Computed values

1. ordered Hf0.5Ti0.5MoWO9 (I4mm, #107): PBEsol (remark: doubtful: the cell and its end members may not have kept one structure) ΔH_mix relative to TiMoWO9 (P4mm) and HfMoWO9 (P4mm) -3.994 meV per atom